## Co1 Cu3 Ni1 in No. 44, at 5 GPa
DFT (PBEsol) results
average DOS within approximately ±0.2 eV of the Fermi level: 0.968 states/eV per atom
spin polarization ratio near the Fermi energy: -60.45 %
largest local spin magnetic moment μ<sub>spin</sub>: 1.525 μ_B

## L1₂-ordered Pt<sub>3</sub>Ag, -1% uniaxial strain along [110]
SCAN results
remark: doubtful
average DOS within approximately ±0.2 eV of the Fermi level: 0.854 states/eV per atom

## Ag1 Ba1 Ga1 Mg1 in No. 160, +2.4% uniaxial strain along [0001]
HSE06 hybrid DFT results
average DOS within approximately ±0.2 eV of the Fermi level: 0.503 states/eV per atom
Fermi velocity averaged over the Fermi surface: 4.411 10⁵ m/s

## Cl1 In2 O4 Sm1 in No. 123, on the lattice of SmBi2O4Cl
HSE06 hybrid DFT results
average DOS within approximately ±0.2 eV of the Fermi level: 0.276 states/eV per atom
spin polarization ratio near the Fermi energy: 99.51 %
largest local spin magnetic moment μ<sub>spin</sub>: 4.988 μ_B